tetragonal P4mm BaTiO₃(001) ferroelectric capacitor with Pt(001) electrodes under short-circuit boundary conditions, N = 17 cation planes, BaO terminating layer, fcc Pt strained to fit the film, abrupt monodomain model, 100% Sr on the outermost cation sites of the top interface, P pointing away from the top interface, layer index starting at the interface P points away from
functional: r²SCAN+rVV10
remark: not checked against measurements
mean cation Bader charge in cation plane 13: 1.56 e
mean cation Bader charge in cation plane 14: 2.28 e
mean cation Bader charge in cation plane 15: 1.57 e
mean cation Bader charge in cation plane 16: 2.27 e
mean cation Bader charge in cation plane 17: 1.54 e